Computed values

Calculations on rhombohedral AgBa2As [R-3m, no. 166] with vdW-DF3-opt1 yield an electron effective mass of 0.28 electron masses.
Calculations on orthorhombic OsK2O2Br2Cl2 [Fmmm, no. 69] with r²SCAN (remark: doubtful) yield an electron effective mass of 5.90 electron masses.
With PBEsol+D3(BJ), we obtain for triclinic Mg2SiGePSb3 [P1, no. 1] an electron effective mass of 0.34 electron masses.
Calculations on Cs3KAu2AsP [Pm] with optB88-vdW (remark: doubtful) yield an electron effective mass of 0.42 electron masses.